First-principles data

thermal ALD Ru on Ru(0001), pulse sequence Ru(EtCp)2 → O2, doses: 10 Pa for 2 s then 100 Pa for 10 s, with 5 s purges by a mean-field microkinetic model on r2SCAN+rVV10//rev-vdW-DF2 (worse than guessing on published processes) (remark: this model missed its lab check; the model has no sink for the precursor's carbon, so any that stays limits growth; self-limited growth) => net Ru gain per ALD cycle at a substrate temperature of 400 °C 1.4 atoms/nm²
thermal ALD of RuSi on Ru/Si-terminated CsCl-type RuSi(110) from Ru(Me-amd)2(CO)2, then Si2H6, doses: 10 Pa for 2 s then 100 Pa for 10 s, with 5 s purges, Me-amd: N,N'-dimethylacetamidinate by a mean-field microkinetic model on r2SCAN+rVV10//rev-vdW-DF2 (worse than guessing on published processes) (remark: this model missed its lab check; growth from the precursor alone may be false; the model has no sink for the precursor's carbon, so any that stays limits growth; no growth of RuSi, with solid Si3N4 favoured; that may be false, as this functional puts deposition too far uphill; not yet steady) => net Ru gain per ALD cycle at a substrate temperature of 100 °C 0.0067 atoms/nm², net Si gain per ALD cycle at a substrate temperature of 100 °C 0.010 atoms/nm², net Ru gain per ALD cycle at a substrate temperature of 300 °C 0.013 atoms/nm², net Si gain per ALD cycle at a substrate temperature of 300 °C 0.020 atoms/nm²